formula & symmetry & system & functional & remark & result \\
\hline
6-layer stack of InSe in AbbA BccB CaaC AbbA BccB CaaC stacking & - & site letters run upward through the stack, cations lowercase and anions uppercase & rev-vdW-DF2 with spin-orbit coupling & not checked against measurements & layer 6 contribution to the VBM (layers counted from the bottom) 9 %; conduction band minimum at Γ relative to the top vacuum level -5.090 eV; contribution of layer 1 from the bottom to the conduction band minimum 12 %; contribution of layer 2 from the bottom to the conduction band minimum 16 %; contribution of layer 3 from the bottom to the conduction band minimum 18 %; contribution of layer 4 from the bottom to the conduction band minimum 19 % \\
vacancy on an O site in an W(110)/a-Al2O3/W(110) stack enriched by 6.2 O atoms per square nanometre & - & within the amorphous Al2O3 layer, d = 7.5 Å from the electrode's outermost plane, interface 1, 3 Al neighbours, 8.8×10¹³ cm^-2 & LAK & one site in one model; unstable Bader basins & number of electrons transferred from the defect to the electrode (Bader) 1.02 \\
CsAuCl3 & Pm-3m & r2SCAN structure & LAK + Boltzmann transport with a constant mean free path & the same calculation in r2SCAN missed its lab check; without dispersion, so weakly bound layers or chains may lie too far apart & effective carrier density derived from the magnitude of the averaged Hall coefficient at 295 K 1.26 ×10²² cm⁻³; μH/λ at 295 K (mean free path λ in nm) 1.61 cm²/Vs \\
SiH2(NEt2)2 adsorbed on Si(100)-(2×1), with one H on each dimer atom & - & associative (non-dissociative) adsorption at 0.42 nm⁻² & r2SCAN+rVV10 & - & closest nonbonded contact between adsorbate Si and surface H 2.70 Å \\
gas-phase reaction Y(OiPr)3 → Y(OH)(OiPr)2 + propene & - & - & CCSD(T)//PBE0-D3(BJ) & not checked against measurements & enthalpy change of the reaction at 298 K 61.4 kJ/mol \\
CHCHCHCHC* + O* → CCHCHCHC* + OH* step on the (111) surface of Ir & - & - & rev-vdW-DF2 & not checked against measurements & reaction energy relative to isolated adsorbed species, without coadsorbate interactions 0.09 eV \\
amorphous In-Ga oxide (In:Ga = 3:1) & - & In atom (bonded to 6 O at 2.09 to 2.33 Å), defect-free, quenched sample 1 & r2SCAN & such values missed their lab check, which had only other elements; a learned potential made the glass; the sign means little, as η is near 1 & QCC C_Q for In-115 220 MHz; ηQ 0.97 \\
amorphous indium gallium zinc oxide with an atomic ratio of In:Ga:Zn = 1:3:6 & - & O atom (bonded to 1 Ga and 3 Zn at 1.93 to 2.05 Å), pristine structure from quench run 3 & r2SCAN & such values missed their lab check; a learned potential made the glass & ¹⁷O quadrupolar coupling constant C_Q 2.57 MHz; ηQ 0.80 \\